Calculated properties

* Sr21La6O26 in I4/mmm, #139: r2SCAN, from the Fermi surface mean free-carrier plasma frequency ωpl 2.34 eV
* RbMn8As4Te2 in I4/mmm: r2SCAN volume 23.7 Å³ per atom
* Sc6O5N in P-3m1, #164: r2SCAN volume 11.0 Å³ per atom
* La2YMg2 in R-3m: r2SCAN formation energy per atom -0.08 eV/atom
* Sr5CaPb2O8(001) surface in I-42m, #121: r2SCAN surface formation energy 0.52 J m⁻²
* antifluorite diiridium phosphide, spin-orbit: if heavy: the Boltzmann equation for a metal (on r2SCAN's electron-phonon coupling, with PBEsol's spin-orbit correction) phonon contribution to the electrical resistivity at 300 K 5.66 μΩ·cm, phonon-limited resistivity at 300 K along the most conductive direction (r2SCAN, with any spin-orbit correction) 5.66 μΩ·cm, r2SCAN electrical resistivity anisotropy ratio (max/min, including any SOC correction) 1.00, electron MFP at 300 K (r²SCAN, incl. SOC correction if any) 17.1 nm, Drude relaxation time at 300 K (r2SCAN, with any spin-orbit correction) 16.1 fs, r2SCAN square-wire resistivity ρ (w = 8 nm, T = 300 K, any SOC correction included) 16.5 μΩ·cm
* orthorhombic germanium monotelluride: HSE06 with spin-orbit coupling where it matters, averaged at 300 K, over all directions HSE06 mean hole effective mass mh* 0.09 m_0 [experiment: GeTe (R3m): hole mass = 0.3 m_e (2e+20 carriers per cm³, density-of-states)]
* POF3 (phosphoryl trifluoride) in P-3m1, #164: HSE06 calculated Eg^dir 8.17 eV
* γ-Zn3(PO4)2 in P21/c: r2SCAN formation energy per atom -2.10 eV/atom [experiment: Zn3(PO4)2 (phase not stated): formation enthalpy = -2892 kJ/mol (298 K)]
* Y2ReO5(301) surface in I4/m, #87: r2SCAN surface formation energy 1.13 J m⁻²
* Li3BaYCd2Sb4 in P21/m, #11: r2SCAN ρ 5.40 g/cm^3, cohesive energy 2.96 eV/atom
* Lu4Mo5Re3 in R-3m, #166: r2SCAN total magnetic moment per atom 0.00 μ_B/atom
* Ir4Sn7Ge in P-43m, #215: r2SCAN volume 21.0 Å³ per atom
* Sn5W2S13 in P312, #149: HSE06+D3 calculated Eg^dir 0.66 eV, ρ 5.26 g/cm^3, energy relative to competing phases 57 meV/atom
* KAl2SnBi3 in R3m: HSE06 calculated VBM–CBM gap 0.14 eV
* β-tantalum heminitride: the bands' velocities (r2SCAN, with PBEsol's spin-orbit correction) ħω_p (r2SCAN, incl. any SOC correction) 3.88 eV
* P4Se3 in R3m, temperature: 600, bands: hse06, doping: 21: Boltzmann transport with scattering in proportion to the density of states (r2SCAN's bands fitted to HSE06's, with spin-orbit coupling) n-type Seebeck coefficient S (n = 10²¹ cm⁻³, T = 600 K, τ⁻¹ ∝ DOS) -13 uV/K, Seebeck coefficient at 600 K and a hole concentration of 10²¹ cm⁻³ with a scattering rate proportional to the density of states 105 uV/K
* GaSiP2ON5 in P1, #1: r2SCAN ρ 3.45 g/cm^3, energy relative to competing phases 17 meV/atom, cohesive energy 5.06 eV/atom
* Cs7NbBi2Sb2 in Pmn21: r2SCAN+rVV10 total magnetic moment per atom 0.00 μ_B/atom
* Na3Cu9Hf4Ti2O18 in C2221, #20, without spin polarization: HSE06 formation energy per atom -2.15 eV/atom
* ZnAl3As3Se in R3m, #160, temperature: 300: Boltzmann equation in PET-MAD, on a structure that the potential relaxed and DFT didn't relative coherence contribution to the lattice thermal conductivity at 300 K (BTE, machine-learned potential) 0.82 %, fraction of the scattering of heat-carrying phonons arising from four-phonon (4ph) processes at 300 K in a Boltzmann transport calculation with a machine learning interatomic potential (MLIP) 9.0 %, mean free path above which phonons carry half of the heat at 300 K (Boltzmann transport, machine-learned potential) 196.6 nm, phonon thermal conductivity along a at 300 K from the BTE with MLIP force constants 20.12 W m⁻¹ K⁻¹, phononic thermal conductivity κph parallel to the crystallographic b axis at 300 K from the BTE with a machine learning potential (MLP) 20.12 W m⁻¹ K⁻¹, c-axis κ_lat at 300 K from Boltzmann transport with a machine-learned force field 17.72 W m⁻¹ K⁻¹
* TaBeB in C2/m: r2SCAN total magnetic moment per atom 0.00 μ_B/atom
* Sc2Os3Al in P63/mmc, #194: r2SCAN formation energy per atom -0.49 eV/atom
* YTaRhIrSb2 in I212121, (103) surface: r2SCAN surface formation energy 1.70 J m⁻²